Computed values

crystal  system  functional  remark  result
bare Ru(0001)  reaction C4H9S* + NH3 → BuSH + NH2* at a full inhibitor layer of butanethiol (bound by BuSH → C4H9S* + ½ H2; 5.7 per nm²), 1.57 nm² cell  optB88-vdW//r2SCAN+rVV10  r2SCAN+rVV10 missed its lab check on layers' densities and losses; a higher saddle may lie on the way  apparent barrier (transition state vs. separated reactants) 1.31 eV
amorphous SiO2 film surface with an areal OH density of 4.1/nm²  reaction O-H* + Ru(dmbd)(CO)3 → O-Ru(CO)3(dmbd·H)* (Ru(dmbd)(CO)3 = tricarbonyl(2,3-dimethylbutadiene)ruthenium) at a full inhibitor layer of bis(dimethylamino)dimethylsilane (bound by SiMe2(NMe2)2 + H* → SiC4H12N* + C2H7N; 2.1 per nm²), less one molecule per cell,, 1.45 nm² supercell  r2SCAN+rVV10  not checked against measurements; one patch of a glass that a learned potential made; the reference layer relaxed to a lower form; the slab has a lower form  apparent barrier (transition state vs. separated reactants) 1.43 eV; ETS − EIS, with the adsorbed state as initial state (IS) 2.07 eV; ΔE_rxn (separated reactants → adsorbed products) -0.28 eV
amorphous Al2O3 film surface with an areal OH density of 7.2/nm²  reaction O-H* + MoO2Cl2 → O-MoO2Cl* + HCl at a full inhibitor layer of butyl(dimethylamino)dimethylsilane (bound by SiMe2(nBu)(NMe2) + H* → SiC6H15* + C2H7N; 2.7 per nm²), 1.11 nm² supercell  rev-vdW-DF2//r2SCAN+rVV10  not checked against measurements; one patch of a glass that a learned potential made; the slab has a lower form  apparent barrier (transition state vs. separated reactants) 1.45 eV; ETS − EIS, with the adsorbed state as initial state (IS) 1.82 eV; ΔE_rxn (separated reactants → adsorbed products) 1.22 eV; reaction energy from the separated reactants to the separated products 0.94 eV
beta-Si3N4 (0001) with 6.0 OH and 6.0 NH groups per nm²  reaction O-H* + Mo(C6H6)2 → O-Mo(C6H6)(C6H6·H)*, 1.50 nm² supercell  r2SCAN+rVV10  this method missed its lab check on barriers; a lower path may exist; a structure isn't fully relaxed; the slab has a lower form  apparent barrier (transition state vs. separated reactants) 0.87 eV
amorphous HfO2 film surface with an areal OH density of 6.7/nm²  reaction O-[C6H15Si]* + HfCp(NMe2)3 → O-Hf(C5H5)(NMe2)2* + [C6H15Si]NMe2 (HfCp(NMe2)3 = (cyclopentadienyl)tris(dimethylamido)hafnium) at a full inhibitor layer of butyl(dimethylamino)dimethylsilane (bound by SiMe2(nBu)(NMe2) + H* → SiC6H15* + C2H7N; 2.5 per nm²), less one molecule per cell,, 1.19 nm² supercell  optB88-vdW//r2SCAN+rVV10  not checked against measurements; from a constrained structure, not a true saddle; one patch of a glass that a learned potential made  apparent barrier (transition state vs. separated reactants) 2.62 eV; ETS − EIS, with the adsorbed state as initial state (IS) 3.85 eV
bare TiN(100)  reaction MoOCl4 → MoOCl3* + Cl* at a full inhibitor layer of aniline (bound by aniline → C6H6N* + ½ H2; 4.5 per nm²), less one molecule per cell,, 1.78 nm² cell  optB88-vdW//r2SCAN+rVV10  not checked against measurements  apparent barrier (transition state vs. separated reactants) -3.22 eV; ETS − EIS, with the adsorbed state as initial state (IS) 0.66 eV; change in transition-state energy due to the inhibitor (inhibited − uninhibited, most favorable site on each) 1.54 eV; ΔE_rxn (separated reactants → adsorbed products) -3.38 eV
bare W(110) surface  reaction Hf(OtBu)4 → Hf(OtBu)3* + OtBu* (Hf(OtBu)4 = tetrakis(tert-butoxo)hafnium) at a full inhibitor layer of pyridine (bound by pyridine → C5H4N* + ½ H2; 4.7 per nm²), less one molecule per cell,, 1.48 nm² supercell  rev-vdW-DF2//r2SCAN+rVV10  not checked against measurements; from a constrained structure, not a true saddle; the inhibitors move aside, over an unknown barrier  apparent barrier (transition state vs. separated reactants) 2.60 eV; ETS − EIS, with the adsorbed state as initial state (IS) 3.74 eV; change in transition-state energy due to the inhibitor (inhibited − uninhibited, most favorable site on each) 4.83 eV
bare Mo(110) surface  reaction Mo(C6H6)2 → C12H11Mo* + H* (by C-H scission) at a full inhibitor layer of butanethiol (bound by BuSH → C4H9S* + ½ H2; 5.9 per nm²), 1.54 nm² supercell  optB88-vdW//r2SCAN+rVV10  not checked against measurements; a structure isn't fully relaxed; from a constrained structure, not a true saddle; the inhibitors move aside, over an unknown barrier  apparent barrier (transition state vs. separated reactants) 6.64 eV; change in transition-state energy due to the inhibitor (inhibited − uninhibited, most favorable site on each) 9.27 eV
AlN(0001) with 3/4 ML NH2 and 1/4 ML NH3 on the top-layer Al atoms  reaction N-H* + Ru(EtCp)2 → N-Ru(EtCp)* + EtCpH (Ru(EtCp)2 = bis(ethylcyclopentadienyl)ruthenium), 1.00 nm² supercell  HSE06-D3(BJ)//r2SCAN+rVV10  r2SCAN+rVV10 missed its lab check on barriers; a lower path may exist; the polar slab has an unscreened field  apparent barrier (transition state vs. separated reactants) 2.88 eV